DFT results

We ran r²SCAN on fcc iridium (110) surface with one adsorbed fluorine atom per cell (slab cell with in-plane area A = 125 Å^2) and found that its mean Ir-F bond length between added atoms and substrate is 1.93 Å.
When a vacancy of In in zinc-blende InP (space group F-43m) (net spin 1 μB at charge 0 and 2 μB at charge -1, in a metastable form at charge 0) is calculated with HISS (remark: the same atoms are lower as another defect; may be a broken-symmetry spin state; the spin is unsure; such values missed their lab check), the vertical transition energy for radiative electron capture, initial charge state 0 is 0.59 eV, the vertical excitation energy from the defect level to the CBM, initial charge state -1 is 1.50 eV, the vertical emission energy for radiative hole capture at charge state -1 is 0.23 eV and the vertical photoionization energy for hole emission from charge state 0 is 1.14 eV.
We ran r2SCAN+rVV10//rev-vdW-DF2 on c-[C(C(CH2)(CH3))CHCHC(CH3)CHCH] adsorbed on Ru(10-15) (remark: the same calculation in rev-vdW-DF2 missed its lab check) and found that its adsorption energy (negative values indicate binding) is -4.55 eV and its formation energy (reference species: CH4(g), H2(g)) is 6.77 eV.
When diffusion of the Si self-interstitial along the (101) twin boundary in C54 TiSi2 (with a the shortest axis and c the longest) is calculated with RPBE (remark: not checked against measurements), the migration barrier along [010] is 0.35 eV.
We ran PBEsol on Mn substituting for Al at the coincidence interface of NiAl(110) with O-terminated α-quartz SiO2(0001) (one solute atom per 1.74 nm², matched at 15:8 surface cells, rotated by 30°, SiO2 strained by 2.9% and 0.8%) (remark: not checked against measurements; an idealized interface, with no sites tried inside the SiO2; the partner has distorted) and found that its impurity segregation energy at the most favourable site with respect to a substitutional lattice site in bulk NiAl (negative = exothermic) is 0.08 eV.
When gaseous La(CF3)2 (name: bis(trifluoromethyl)lanthanum) is calculated with ωB97M-V without VV10//ωB97X-D3(BJ) (remark: not checked against measurements), the isotropic static electronic polarizability is 18.7 Å3.
We ran rev-vdW-DF2 on r2SCAN+rVV10 geometries on one HCl molecule in hydrogenated amorphous silicon carbide (SiC:H) with 42% H (modelled as Si40C44H60) (remark: not checked against measurements; the glass is a bond-switching model; for the intact gas, which may also react with the glass; in some cells a lower path may be missing, or the gas reacts beyond the saddle) and found that its energy barrier for permeation from the gas phase to the highest saddle point on the most favourable path through the glass, median across 5 simulation cells is 2.14 eV and its migration barrier from the lowest-energy site to the highest saddle point on the most favorable path through the glass, median across 5 simulation cells is 2.11 eV.
When F on O's site next to Zn on In's site in bixbyite In2O3 (space group Ia-3) (charge 0, on the In site with 6 O at 2.13 to 2.23 Å, atom: F with 3 In at 2.18 to 2.34 Å, 1 Zn at 2.61 Å and 3 O at 2.73 to 2.80 Å, part of the defect) is calculated with PBEsol ΔSCF on r2SCAN geometries (remark: such values missed their lab check, which had only other elements), the F 1s BE shift referenced to the fluorine-on-oxygen defect with charge +1 is -0.65 eV.
We ran r2SCAN on HSE06 geometries on the Ga-vacancy pair (Ga_Zn–V_Zn) in GaInO4Zn (space group P2/m) (Ga and Zn ordered in rows, charge 0, spin 1/2, about Cs symmetry, nucleus: Ga with 5 O at 1.86 to 2.15 Å, 4.47 Å from the atom with the most spin, mean of 2 alike) (remark: this charge is never the stable one) and found that its e²qQ/h for ⁶⁹Ga is 12.8 MHz and its Voronoi spin population of the atom is 0.000 electrons.
We ran ωB97M-V//PBE0-D3(BJ) on the gas-phase reaction SeCl(NCO) → SeCl + NCO (remark: not checked against measurements) and found that its ΔH_diss(298 K) of the bond is 237.8 kJ mol⁻¹, its ΔrG (298 K, 1 bar) is 199 kJ mol⁻¹, its ΔrG (500 K, 1 bar) is 171 kJ mol⁻¹ and its ΔrG (700 K, 1 bar) is 143 kJ mol⁻¹.
When N on O's site in amorphous In-Ga oxide (In:Ga = 1:5) (at an O site originally bonded to Ga at 1.84 Å, Ga at 1.84 Å, Ga at 1.92 Å) is calculated with HSE06 (relaxed in HSE06) (remark: a learned potential made the glass; not checked against measurements, and a related check on crystals missed; one site in one model), the O-vacancy filling reaction energy vs. ½N2 (q_empty = 0, q_filled = -1, EF at CBM, favorable below zero) is -1.09 eV and the O-vacancy filling reaction energy vs. ½N2 (q_empty = +2, q_filled = -1, EF at CBM, favorable below zero) is -2.85 eV.
We ran ωB97M-V/SMD//B3LYP-D4 on the GeCl2(OH)-OGeH3 cluster model of GeO2 at the first transition state of germanium–oxygen bond scission by OH⁻ in water (3 further explicit waters, etchant at 1 mol/L, associative path; at this point: Ge-O forms and 2 H transfers) and found that its Ge–O(leaving group) Wiberg bond index is 0.77, its IAO charge on the central Ge atom is 1.41 e, its IAO charge on the leaving O is -0.94 e and its WBI of the forming Ge–O bond is 0.28.
We ran RPBE//r2SCAN+rVV10 on the reaction Y* + 3 F* + 2 C2H6(g) → Y vacancy + YF(C2H5)2(g) + 2 HF(g) at a top Y atom (originally bonded to 8 F) on YF3 surface with (010) orientation (surface unit cell of 1.66 nm²) (remark: r2SCAN+rVV10 missed its lab check on which materials etch) and found that its ΔE_rxn per atom removed (overall reaction) is 8.96 eV.
When the reaction O-H* + Hf(OtBu)4 → O-Hf(OtBu)3* + tBuOH (Hf(OtBu)4 = tetrakis(tert-butoxo)hafnium) at a full inhibitor layer of acetic acid (bound by AcOH + OH* → C2H3O2* + H2O; 6.7 per nm²), less one molecule per cell, on amorphous HfO2 with 6.7 OH per nm² (1.19 nm² cell, gas at 10 Pa) is calculated with transition-state theory on r2SCAN+rVV10 (remark: not checked against measurements; a higher saddle may lie on the way; a surface atom is drawn up, over an unknown barrier; an unconfirmed saddle; crowded by its periodic images; one patch of a glass that a learned potential made; with estimated vibrations), the Arrhenius Ea of the reaction from the adsorbed state at 250 °C is 1.29 eV, the log10 of the pre-exponential factor for the reaction from the adsorbed state in s⁻¹ at 250 °C is 13.1 and the log10 of the first-order rate constant for reaction of the adsorbed species, in s⁻¹, at 250 °C is 0.7.
We ran RPBE//rev-vdW-DF2 on SiN* → N* + Si* on Mo(110) and found that its activation barrier relative to the adsorbed reactant is 0.27 eV.
We ran HSE06 at r2SCAN's lattice on the Hf-O pair (Hf_Al–O_i) in sapphire (Al2O3) (charge +1, C1 symmetry, local vibrational mode: the highest of 2, mainly a stretch of O-O) (remark: its lab check passed, but had no case like this) and found that its harmonic frequency is 1180 cm^-1.
We ran r2SCAN+rVV10 on bis(cyclopentadienyl)ruthenium adsorbed on OH- and NH-terminated β-Si3N4(0001) (6.0 OH/nm², 6.0 NH/nm²) (1.50 nm² surface unit cell) (remark: the slab has a lower form) and found that its shortest Ru–H distance between the molecule and the surface (Ru in the molecule, H in the surface) is 2.59 Å and its Q_Bader(adsorbate) is 0.07 e.
When V lattice-matched in-plane to an Os(0001) substrate is calculated with rev-vdW-DF2 (remark: the same calculation in r2SCAN+rVV10 missed its lab check on wetting; the program warned about an electronic state), the average energy per atom to desorb the whole first monolayer as free atoms is 5.61 eV.
When Mo5Ge3 (space group I4/mcm) (r2SCAN structure) is calculated with PBEsol, the product of bulk resistivity and electron mean free path for current along a, with constant mean free path is 18.2 ×10⁻¹⁶ Ω m², the (ρ₀λ)_c, constant mean free path is 14.2 ×10⁻¹⁶ Ω m² and the ρ×λ figure of merit (constant mean free path, from the isotropic average of the conductivity tensor) is 16.6 ×10⁻¹⁶ Ω m².
When La-doped wurtzite Al0.75Sc0.25N with La on 16.7% of cation sites ((0001) film with εxx = εyy = -3% in the film plane, one Al28Sc12La8N48 SQS supercell, all dipoles reversed together via the layered hexagonal structure) is calculated with LDA (remark: not checked against measurements), the activation barrier for ferroelectric switching is 403.1 meV per formula unit, the energy difference between the reversed and initial states at fixed dopant positions is -4.7 meV per formula unit and the Ps = ΔP/2 along the c axis is 121.2 μC/cm2.
We ran PBE0-D3(BJ) on the gas-phase reaction WHF5 → WF5 + H and found that its r(W-H), leaving ligand, reactant geometry is 1.683 Å, its Wiberg-Mayer bond order to the leaving group (total) is 0.82, its relaxed force constant of the bond that breaks is 251 N/m, its QTAIM charge of the leaving ligand in the reactant is -0.22 e and its vertical electronic dissociation energy (unrelaxed fragments) is 265 kJ mol⁻¹.
We ran ωB97X-D3(BJ) on gaseous MoHCl2⁺ (triplet, cation of: dichlorohydridomolybdenum) and found that its Mo-H internuclear distance is 1.657 Å, its Mo(center)–Cl(ligand) distance is 2.144 Å, its Cl–Mo–Cl angle is 131 degrees and its angle Cl-Mo-H is 103 degrees.
When the etch step *ReF + *F → ReF2(g) (the Re is an adatom, and takes F from the terrace) on Re(0001) + 3.8 F nm⁻² (terrace) (surface unit cell of 1.05 nm²) is calculated with r2SCAN+rVV10 (remark: not checked against measurements; the open-shell product is less sure), the net reaction energy after product desorption is 5.34 eV, the energy change on desorption of the gaseous product is 5.49 eV and the product desorption energy from the most stable adsorption geometry found is 5.62 eV.
When the reaction As (second layer) + Ge (top layer) → As (top layer) + Ge (second layer) (direct exchange between the top two layers; the two bonded atoms swap places directly, with no adatom or vacancy to help) on clean Ge-terminated Si(001)-(2×1) (surface cell area 2.36 nm²) is calculated with r2SCAN+rVV10 (remark: not checked against measurements), the energy of the products relative to the reactants is -0.53 eV.